DFT results

Se2 W1 (P-6m2)
functional: r²SCAN+rVV10
shear modulus μ: 30.8 GPa
Young's modulus (Y): 76.7 GPa
lateral contraction ratio ν: 0.25
density: 9.07 g/cm3
bulk modulus B: 35.4 GPa
AU: 8.4
measured: Se2 W1 (P63/mmc): Young's modulus = 258.6 GPa (monolayer), bulk modulus = 72 GPa; Se2 W1 (hexagonal, P63/mmc): density = 9 g/cm³

Cs4 S14 Ti3 (C2/c)
functional: r²SCAN+rVV10
shear modulus μ: 11.2 GPa
Young's modulus (Y): 28.8 GPa
lateral contraction ratio ν: 0.28
density: 3.32 g/cm3
bulk modulus B: 20.9 GPa
AU: 1.3

Co1 O6 Pt2 (P-31m)
functional: r²SCAN+U
shear modulus μ: 71.1 GPa
Young's modulus (Y): 186 GPa
lateral contraction ratio ν: 0.31
density: 9.38 g/cm3
bulk modulus B: 151 GPa
AU: 1.0

Ca1 Ga6 Y2 (P6/mmm)
functional: r2SCAN
shear modulus μ: 55.1 GPa
Young's modulus (Y): 132 GPa
lateral contraction ratio ν: 0.19
density: 5.49 g/cm3
bulk modulus B: 68.8 GPa
AU: 0.25